r2SCAN+SOC run on MgZrPdAg (F4̄3m) finished: energy of formation = -0.40 eV per atom
r2SCAN run on cubic Zr₂C finished: energy of formation = -0.79 eV per atom
PBEsol run on Sc₂ZrN₃ (Immm) finished: energy of formation = -2.08 eV per atom
PBEsol run on Cd3Zn3S2Te4 (P3m1) finished: energy of formation = -0.43 eV per atom
MACE-MPA-0 (machine-learned potential) run on Co₂MnNiB₂ (Fmm2) finished: energy of formation = -0.29 eV per atom
LDA run on HgBeZnTe3 (P3m1) finished: energy of formation = -0.25 eV per atom
r2SCAN run on FeAu₅ (Cmmm) finished: energy of formation = 0.06 eV per atom
LDA run on Sc₄YN₅ (I4/m) (remark: doubtful: it includes the strain energy of another functional's geometry) finished: energy of formation = -2.24 eV per atom
vdW-DF2 run on Ga₂Al₄N₃As₃ (P3m1) finished: energy of formation = -0.45 eV per atom
LDA run on Rb₂AuAs (Cmcm) finished: energy of formation = -0.52 eV per atom
PET-MAD-S 1.6 (machine-learned potential) run on Pb₃Si₄Ge₇ (R3m) finished: energy of formation = 0.20 eV per atom
PBEsol+D3 run on Ga3Al2Bi3Sb2 (C2) (remark: doubtful: it includes the strain energy of another functional's geometry) finished: energy of formation = 0.00 eV per atom
r2SCAN+rVV10 run on In₂TiAlSb₂P₂ (P1) (remark: doubtful: it includes the strain energy of another functional's geometry) finished: energy of formation = -0.27 eV per atom
HSE06 run on ordered GaSe₀.₅S₀.₅ (P2/m) finished: energy of formation = -0.64 eV per atom
PET-MAD-S 1.6+D3(BJ) (machine-learned potential) run on YTeBr (Pmmn) finished: energy of formation = -1.99 eV per atom
SOGGA run on MgMoPt₆ (P4/mmm) finished: energy of formation = -0.45 eV per atom
LDA run on ordered SiS₀.₅Te₀.₅Se (Cm) (remark: doubtful: it includes the strain energy of another functional's geometry) finished: energy of formation = -0.33 eV per atom
AM05 run on ordered HgGe₀.₅Si₀.₅Bi₂ (I4̄) finished: energy of formation = 0.22 eV per atom
r2SCAN run on Au₄In₇Cu (P4̄3m) finished: energy of formation = -0.22 eV per atom
HSE06+D3(BJ) run on Ti₃TeSe₅ (P31m) finished: energy of formation = -1.20 eV per atom
PET-OMat-S (machine-learned potential) run on Be3HgS4 (Cmmm) finished: energy of formation = -0.22 eV per atom
MS-PBEl run on V₃WGa₂C₂ (P3m1) finished: energy of formation = -0.41 eV per atom
PBEsol run on Ta₅Nb (P4/mmm) finished: energy of formation = 0.00 eV per atom
vdW-DF run on NbMn (Pm3̄m) finished: energy of formation = -0.14 eV per atom
HSE06 run on K2FBr (R-3m) finished: energy of formation = -2.30 eV per atom
r2SCAN+D3(BJ)-ATM run on In₅B₂PSb₆ (R3m) (remark: doubtful: it includes the strain energy of another functional's geometry) finished: energy of formation = 0.12 eV per atom
HSE06 run on Ti₃NbN₂ (Imm2) (remark: doubtful: it includes the strain energy of another functional's geometry) finished: energy of formation = -1.28 eV per atom
HSE06 run on SrRh₂B₂N (I4/mmm) finished: energy of formation = -0.86 eV per atom
SCAN+rVV10 run on Sc₂ZnAl₃ (R3̄m) finished: energy of formation = -0.53 eV per atom
r2SCAN run on Li₂HF (C2/m) (remark: doubtful: it includes the strain energy of another functional's geometry) finished: energy of formation = -1.78 eV per atom
HSE06 run on Mg₂Pb₂SnS₅ (R3m) finished: energy of formation = -0.87 eV per atom
PBEsol run on Ga2AlN2As (P3m1) finished: energy of formation = -0.38 eV per atom